Computed values

Within DFT (PBEsol), Mg and Hf co-doped wurtzite Al0.75Sc0.25N (8.33% and 8.33% of cation sites, respectively) (stress-free, one quasi-random Al28Sc12Hf4Mg4N48 cell, uniform polarization reversal through the layered hexagonal structure) (remark: the same calculation in r2SCAN+rVV10 missed its lab check; real films switch at far lower fields) is found to have an intrinsic coercive field from the path's steepest slope (forward) of 5.9 MV/cm and an intrinsic coercive field from the path's steepest slope (backward) of 4.8 MV/cm.